First-principles data

Within HSE06@PBE, In4Te2SeS [P3m1, no. 156] (P3m1 order with 12% unlike pairs) is found to have a calculated band gap E_g of 0.23 eV.

Ga2Al2As3Bi [Pm] (-1% uniaxial strain along [100]) was studied in HSEsol (remark: doubtful: the step to a band edge, which was taken from another method's bands, may not hold here), where its calculated band gap E_g equals 0.00 eV.

Al4S3Se3 [P2/m] (+1.5% uniaxial strain along [100]) was studied in HSE06@PBE, where its calculated band gap E_g equals 1.18 eV.

WTaC2 [Pmm2, no. 25] (-1% biaxial strain in the (001) plane) was studied in r2SCAN, where its calculated band gap E_g equals 0.00 eV.

VGaCGe [P3m1, no. 156] (at 4.5 GPa) was studied in LDA, where its calculated band gap E_g equals 0.00 eV.

MnCd3Te4 [Pmm2, no. 25] (+1.5% biaxial strain in the (001) plane) was studied in LDA, where its calculated band gap E_g equals 0.73 eV.

SnAu2Ag [Pmm2, no. 25] was studied in LAK, where its calculated band gap E_g equals 0.00 eV.

Sn2CSi5 [Cmm2] was studied in HSEsol, where its calculated band gap E_g equals 0.00 eV.

Within GW (G₀W₀@PBE), Zn2SeTe [P3m1] is found to have a calculated band gap E_g of 1.19 eV. As measured, ZnSe0.5Te0.5 (alloy, F-43m) has a band gap of 2.12 eV.

Within HSE06, a two-dimensional structure of PtTe2 is found to have a calculated band gap E_g of 1.14 eV.

TaTiN2 [R-3m, no. 166] was studied in r2SCAN, where its calculated band gap E_g equals 0.00 eV.

Cs2PbZnBr6 [Pmm2] (at 3 GPa) was studied in LDA, where its calculated band gap E_g equals 1.87 eV.

Within HSE06@PBE, ZrHf2S6 [C2/m, no. 12] (-0.5% biaxial strain in the (001) plane) is found to have a calculated band gap E_g of 1.63 eV.

Within optB88-vdW, ZrHf2Se5Te [Cm, no. 8] (+1.5% biaxial strain in the (100) plane) is found to have a calculated band gap E_g of 0.18 eV.

Within HSE06@PBE, Ag2NaPS4 [P-42c, no. 112] is found to have a calculated band gap E_g of 2.58 eV.

BiHg2Cl [R3m, no. 160] was studied in revPBE+D3(BJ), where its calculated band gap E_g equals 0.00 eV.

Sn2PbCaO6 [Pmm2, no. 25] was studied in LDA, where its calculated band gap E_g equals 1.30 eV.

Ni2In-type CoMnSi [P63/mmc, no. 194] (on the lattice of MnCoGe) was studied in optB86b-vdW, where its calculated band gap E_g equals 0.00 eV.

Within PBEsol, CuAgCo [P3m1, no. 156] (remark: not the ground state) is found to have a calculated band gap E_g of 0.00 eV.

Within PBE0@PBE, ZnMg2Cl6 [C2/m, no. 12] is found to have a calculated band gap E_g of 6.91 eV.

Bi4Pt [P4/nbm, no. 125] was studied in WC, where its calculated band gap E_g equals 0.00 eV.

Within LDA, WSeTe [P-6m2, no. 187] is found to have a calculated band gap E_g of 0.76 eV.

AlYO3 [R-3, no. 148] (at 8 GPa) was studied in revPBE, where its calculated band gap E_g equals 4.92 eV.

YIn2AlN4 [Pmm2] was studied in HSE06 (remark: doubtful: the step to a band edge, which was taken from another method's bands, may not hold here), where its calculated band gap E_g equals 1.14 eV.

TaHfC2 [P4/mmm, no. 123] was studied in PW91, where its calculated band gap E_g equals 0.00 eV.

Pt2GeSi [Pmma] was studied in optB88-vdW, where its calculated band gap E_g equals 0.00 eV.

SnGe3Se4 [Pm, no. 6] was studied in HSE06@PBE, where its calculated band gap E_g equals 1.07 eV.

Within PBEsol, Mg5Se4Te [Imm2, no. 44] is found to have a calculated band gap E_g of 1.84 eV.

MgLa2O4 [I4/mmm] (+0.8% biaxial strain in the (001) plane) was studied in HSE06@PBE, where its calculated band gap E_g equals 4.24 eV.

Na2HPO4 [P21, no. 4] (+1% uniaxial strain along [010], other dimensions held) was studied in HSE06@PBE, where its calculated band gap E_g equals 6.77 eV.

Within HSE06, Mg2GeSnO6 [Cc, no. 9] (+1.5% biaxial strain in the (100) plane, other dimensions held) is found to have a calculated band gap E_g of 3.79 eV.

H2CdGeO4 [Pm, no. 6] was studied in mBJ, where its calculated band gap E_g equals 3.43 eV.